Calculated properties

We ran HSE06 on Ge on Si's site next to interstitial Cu in alpha-quartz SiO2 (P3221) (charge 0, spin 1/2, about C1 symmetry, nucleus: O with 1 Si at 1.60 Å and 1 Ge at 1.76 Å, 3.75 Å from the atom with the most spin) (remark: this charge is never the stable one) and found that its principal ¹⁷O hyperfine value (smallest in size) is -15.2 MHz, its principal ¹⁷O hyperfine value (middle in size) is -15.4 MHz, its principal ¹⁷O hyperfine value (largest in size) is -26.3 MHz and its core-polarization part of the isotropic ¹⁷O hyperfine coupling is 2.33 MHz. When Au on Ga's site in beta-Ga2O3 (C2/m) (charge +1, spin 1/2, on the Ga site with 6 O at a mean 2.00 Å, about C1 symmetry, nucleus: O with 2 Ga at 1.87 to 2.00 Å and 1 Au at 2.00 Å, 2.0 Å from the atom with the most spin) is calculated with HSE06, the principal ¹⁷O hyperfine value (smallest in size) is -6.38 MHz, the principal ¹⁷O hyperfine value (middle in size) is -6.66 MHz, the principal ¹⁷O hyperfine value (largest in size) is -24.9 MHz and the core-polarization part of the isotropic ¹⁷O hyperfine coupling is 4.53 MHz.